compound; space group; case; functional; shortest Zn–Te separation, defect charge 0 [Å]; distance of the Zn atom from the lattice site, charge 0 [Å]
magnesium cadmium telluride Mg3CdTe4; No. 215; Zn substituting for Mg (Zn_Mg), an ordered alloy; HSE06; 2.68; 0.00